First-principles data

We ran PBE on orthorhombic LuNiAl2 [Cmcm, No. 63] and found that its bulk modulus is 99 GPa.